Computed values

Compound & Symmetry & Functional & Remark & Mixing enthalpy with respect to P63mc CdTe and P63mc CdSe [meV atom⁻¹] \\
\hline
Cd$_2$TeSe & #26 & PBE & doubtful: it includes the strain energy of another functional's geometry & 8.443 \\